First-principles data

compound	space group	functional	bulk modulus B0 [GPa]	lab value
CuGaS2	P4/mmm	PBE+D3(BJ)	103	CuGaS2 (chalcopyrite, I-42d): bulk modulus 96 GPa